r²SCAN predicts that the (10-11) surface of Sc3Au2Hg3 in P-62m has a surface energy of 1.11 J/m².
r²SCAN predicts that the (110) surface of Zr3WN6 in Cmc21 has a surface energy of 0.96 J/m².